Computed values

crystal & symmetry & theory & remark & magnetization M [Bohr magnetons per atom] \\
\hline
Li$_{3}$UN$_{3}$ & P-31m & PBE & - & 0.00 \\
AuInTeSe & Pbam & PBEsol & - & 0.00 \\
LaRu4Sb12 & Im-3 & r²SCAN & - & 0.00 \\
PrInN2 & Pna21 & r²SCAN & 4f moments left out & 0.00 \\
Na5GaO4 & P-4m2 & r²SCAN & - & 0.00 \\
La$_{2}$Zn$_{3}$Al & P6/mmm & r²SCAN & - & 0.15 \\
CrVBr$_{4}$ & C2/c & r2SCAN+U+rVV10 & - & 0.00 \\
Zr$_{2}$MnIrSi$_{2}$ & Pmc2$_{1}$ & r²SCAN & - & 0.00 \\
Cs3Fe2Te4F & Imm2 & r2SCAN+rVV10 & - & 0.00 \\
lead carbonate & P2$_{1}$/m & r2SCAN+rVV10 & - & 0.00 \\
RaCeO$_{3}$ & R-3c & r²SCAN & - & 0.00 \\
ReIr2Ge5As2 & I4mm & r²SCAN & - & 0.00 \\
PtAu$_{2}$In$_{4}$Al$_{2}$ & P-3m1 & r²SCAN & - & 0.00 \\
KPdF$_{3}$ & Pm-3m & HSE06 & - & 0.00 \\
lanthanum lutetium oxide & R-3 & r²SCAN & - & 0.00 \\
NiRuSbO6 & P-421m & r2SCAN+U & - & 0.00 \\
EuAlBO$_{4}$ & I-4 & r²SCAN & - & 1.00 \\
cobalt tetrafluoride & I4/m & r2SCAN+U & - & 0.00 \\
NaLaCo2O6 & I222 & r²SCAN & - & 0.53 \\
Ta$_{2}$CTe$_{2}$ & P-3m1 & r2SCAN+rVV10 & - & 0.00 \\
potassium scandium tungstate & C2/c & r²SCAN & - & 0.00 \\
CsBi$_{2}$F$_{7}$ & P-3m1 & r2SCAN+rVV10 & - & 0.00 \\
strontium yttrium niobate & I4mm & r²SCAN & - & 0.00 \\
Li$_{8}$AlAs & R-3m & PBE & - & 0.00 \\